Calculated properties

When GaAlLi₂I₈ in I-42m, #121 is calculated with PBE+D3(BJ), the ρ is 4.606 g/cm3, the average distance from each atom to its closest neighbor is 2.680 Å, the length of lattice vector a is 6.187 Å, the unit-cell edge length c is 21.20 Å, the average distance d_avg from Ga to the 4 nearest atoms is 2.732 Å and the average distance d_avg from Al to the 4 nearest atoms is 2.625 Å.